Formula & Case & Theory & Remark & Reaction energy (from the separated reactants to the adsorbed products) [eV] & Reaction energy (from the separated reactants to the separated products) [eV] \\
\hline
amorphous Ta2O5 with 4.7 OH per nm² & reaction O-[C5H13O2Si]* + Hf(NMe2)4 → O-Hf(NMe2)3* + [C5H13O2Si]NMe2 (Hf(NMe2)4 = tetrakis(dimethylamido)hafnium) at a full inhibitor layer of trimethoxy(propyl)silane (bound by Si(nPr)(OMe)3 + H* → SiC5H13O2* + CH4O; 1.6 per nm²), less one molecule per cell,, 1.27 nm² cell & ωB97M-V//r2SCAN+rVV10 & not checked against measurements; one patch of a glass that a learned potential made; other bonds change too; the slab has a lower form & -0.37 & -1.55 \\